Calculated properties

Q: What does HSE06 give for a Si vacancy with added 2 H near the interface of pseudomorphic Si0.75Ge0.25 on Si(001) (Si side of interface 1, d = 3.4 Å) (remark: one site in one model; a nearby site is lower; a lower state of another sort isn't counted; not checked against measurements)?
A: The binding energy (positive if bound) relative to 2 separate atoms of interstitial H 6.8 Å into the Si (Fermi level at the VBM of Si0.75Ge0.25) is 3.88 eV and the binding energy (positive if bound) relative to 2 separate atoms of interstitial H 6.8 Å into the Si (Fermi level at mid-gap of Si0.75Ge0.25) is 4.79 eV.